According to r2SCAN+rVV10, SbAsTe3 (P31c) has a net magnetic moment of 0.00 μB per atom.
According to r2SCAN+rVV10, TiVSe4 (P2/m) has a net magnetic moment of 0.20 μB per atom.